Simulation summary

## WSi2(110)/wz-AlN(0001)/WSi2(110) stack in short circuit, 8 cation planes thick, tetragonal WSi2 strained to fit the film, abrupt single-domain model, polarized from bottom to top, with one N moved from the film's outermost layer into the electrode at the bottom interface, one per 75 Å², neutral cell
r2SCAN+rVV10 results
remark: not checked against measurements; an electrode reconstructed
distance from the moved N to the nearest N (after relaxation): 2.98 Å